Crystal  Space group  Method  Band gap by PBE with spin-orbit coupling [eV]
tungsten(IV) selenide  C2/m, monoclinic  PBE with spin-orbit coupling  0.00
Bi2SnI2  R-3m  PBE with spin-orbit coupling  0.00